Calculated properties

Compound & Case & Method & Remark & ΔE$_{ads}$ (negative for stable adsorption) [eV] \\
\hline
N2H4 adsorbed on Mo(110) precovered with 1.1 PhMe per nm² & 1.75 nm² surface supercell & RPBE//rev-vdW-DF2 & the same calculation in rev-vdW-DF2 missed its lab check on clean surfaces & -0.71 \\